double perovskite Ca$_2$AlNbO$_6$; r²SCAN; theoretical Kane parameter E$_p$ for the transition across the lowest direct bandgap 0.00 eV
orthorhombic Ba$_2$WO$_5$ (Pnma); r²SCAN; theoretical Kane parameter E$_p$ for the transition across the lowest direct bandgap 0.28 eV
monoclinic copper diarsenate (Cu$_2$As$_2$O$_7$) (C2/m); r²SCAN+U; theoretical Kane parameter E$_p$ for the transition across the lowest direct bandgap 0.01 eV; theoretical energy of the absorption threshold above the fundamental gap 0.13 eV; birefringence value (Δn) at λ = 589 nm 0.277; real part of the complex refractive index at 589 nm 2.10
monoclinic Gd$_2$W$_2$O$_9$ (P2$_1$/c); r²SCAN+U; theoretical Kane parameter E$_p$ for the transition across the lowest direct bandgap 0.47 eV; theoretical energy of the absorption threshold above the fundamental gap 0.00 eV; birefringence value (Δn) at λ = 589 nm 0.145; real part of the complex refractive index at 589 nm 2.37
orthorhombic bismuth orthotantalate (BiTaO$_4$) (Pnna); r²SCAN; theoretical Kane parameter E$_p$ for the transition across the lowest direct bandgap 0.00 eV
orthorhombic palladium phosphide sulfide (PdPS) (Pbcn), gap: HSE06, wavelength: 1550, thickness: 500; r²SCAN; theoretical Kane parameter E$_p$ for the transition across the lowest direct bandgap 0.09 eV
orthorhombic CaMnSnO$_4$ (Imma); r²SCAN+U; theoretical Kane parameter E$_p$ for the transition across the lowest direct bandgap 0.00 eV; theoretical energy of the absorption threshold above the fundamental gap 2.49 eV; birefringence value (Δn) at λ = 589 nm 0.037; real part of the complex refractive index at 589 nm 1.99
monoclinic Cd$_2$Sn$_2$AsP$_3$ (C2); r²SCAN; theoretical Kane parameter E$_p$ for the transition across the lowest direct bandgap 3.95 eV
stannite-type Cu$_2$ZnSiTe$_4$; r²SCAN+rVV10; theoretical Kane parameter E$_p$ for the transition across the lowest direct bandgap 2.93 eV
trigonal Ba$_2$MgH$_6$ (P-3m1); r²SCAN; theoretical Kane parameter E$_p$ for the transition across the lowest direct bandgap 0.00 eV
RaZrO3 (Pm-3m); r²SCAN; theoretical Kane parameter E$_p$ for the transition across the lowest direct bandgap 0.81 eV
monoclinic Ba$_2$TiOF$_6$ (Cc), gap: own, wavelength: 589, thickness: 500; r²SCAN; theoretical Kane parameter E$_p$ for the transition across the lowest direct bandgap 0.02 eV